Calculated properties

Compound & Space group & System & Theory & Defect formation enthalpy ΔH$_{f}$ [eV] \\
\hline
TiCoNi$_{2}$Si$_{2}$ & P2$_{1}$/m & neutral Ti on the Si site (7-fold site), 24-atom supercell, elemental reference states & r2SCAN meta-GGA & 1.18 \\